Simulation summary

hybrid DFT (HSE06) run on Ru2RhCo (space group P2/m) finished: calculated band-gap energy = 0.00 eV
BEEF-vdW run on Y2ZrN3 (space group C2/m) finished: average DOS within approximately ±0.4 eV of the Fermi level = 0.197 states/eV per atom
DFT (PBEsol) run on tetragonal Pd2ZnAl (space group P4/mmm) finished: mean atomic volume = 13.9 A^3/atom
PET-OMat-S (machine-learned potential) run on cubic Ba2InPO6 (space group Fm-3m), +2.25% equibiaxial strain in (001) (remark: without LO-TO splitting) finished: highest Γ-point phonon frequency = 666 cm-1
WC run on NaSnP (space group P3m1) finished: calculated lowest direct bandgap = 1.145 eV
PBEsol+D3 run on monoclinic K4HClBr2 (space group P2/m) finished: heat of formation = -1.56 eV atom⁻¹
hybrid DFT (HSE06) run on AgInSnTeSe3 (space group P1) finished: max. Γ phonon freq. (computed cell) = 230.7 cm-1, mixing enthalpy with respect to I-4 AgInSnTe4 and I-4 AgInSnSe4 = 4.361 meV/atom
hybrid DFT (HSE06) run on tetragonal NbPO5 (space group P4/nmm), +1.6% equibiaxial strain in (100) finished: c = 4.220 Å, mass per unit volume = 3.853 g cm⁻³, mean NN distance = 1.585 Å, d_min(Nb–first shell) = 1.726 Å, maximum first-shell bond length around niobium = 2.010 Å, relative change in the (100) interplanar spacing = -0.592 %
DFT (PBEsol) run on tetragonal Cs3AuCl2 (space group I4/mmm) finished: directionally averaged hole effective mass (harmonic mean) = 0.649 mₑ, Hill-averaged shear modulus G_H = 5.92 GPa, E_VRH = 15.40 GPa, c11 = 20.31 GPa, c12 = 14.32 GPa
GAM run on triclinic Pt2Te2ClF3 (space group P1) (remark: doubtful) finished: directionally averaged hole effective mass (harmonic mean) = 1.911 mₑ
r²SCAN+D3(BJ) run on monoclinic NaTaOCl4 (space group C2), -1.6% equibiaxial strain in (100) finished: lowest zone-center optical phonon frequency (negative if imaginary) = 41.98 cm-1
DFT (PBEsol) run on rhombohedral CsRbS (space group R-3m) finished: K_0 = 16 GPa
TASK run on trigonal Cs3FI2 (space group P-3m1) finished: average electron effective mass = 0.62 mₑ
hybrid DFT (HSE06) run on In2O3 (space group P63/mmc), at 6 GPa finished: calculated band-gap energy = 2.38 eV [experiment: In2O3 (cubic bixbyite, Ia-3) at ambient pressure: optical gap = 3.75 eV]
hybrid DFT (HSE06) run on cubic YRhCuZn (space group F-43m) finished: lowest zone-center optical phonon frequency (negative if imaginary) = 87.13 cm-1
DFT-LDA run on rhombohedral Y2Cu3Si (space group R-3m) finished: heat of formation = -0.38 eV atom⁻¹